GGA-PBE predicts that orthorhombic Cs2LiVS4 [Fddd, #70] has a net magnetic moment μ of 0.00 μB/atom.